First-principles data

1. SrIr2 (Fd-3m, #227): r2SCAN bare Drude plasma energy 3.65 eV, lowest bulk plasmon energy 7.07 eV, plasmonic quality factor −ε1/ε2 at 633 nm 0.39, percentage of solar radiation absorbed by an opaque slab 32 %, daylight transmittance of a 10 nm film 15 %, mean imaginary part of the interband dielectric function from 800 to 2500 nm 50
2. Ta5Mo2 (C2/m): r2SCAN bare Drude plasma energy 6.13 eV, minimum unscreened ħω_p over polarizations 4.82 eV, plasmonic quality factor −ε1/ε2 at 633 nm 0.02, percentage of solar radiation absorbed by an opaque slab 36 %, daylight transmittance of a 10 nm film 22 %, mean imaginary part of the interband dielectric function from 800 to 2500 nm 39
3. Y4Ni4Al (C2/m): r2SCAN bare Drude plasma energy 3.27 eV, minimum unscreened ħω_p over polarizations 2.51 eV, lowest bulk plasmon energy 13.55 eV, plasmonic quality factor −ε1/ε2 at 633 nm 0.19, percentage of solar radiation absorbed by an opaque slab 38 %, daylight transmittance of a 10 nm film 26 %
4. Sr2Pd3AgGe4 (P-4m2, #115): r2SCAN bare Drude plasma energy 4.95 eV, minimum unscreened ħω_p over polarizations 3.48 eV, lowest bulk plasmon energy 12.60 eV, plasmonic quality factor −ε1/ε2 at 633 nm 1.1, percentage of solar radiation absorbed by an opaque slab 31 %, daylight transmittance of a 10 nm film 44 %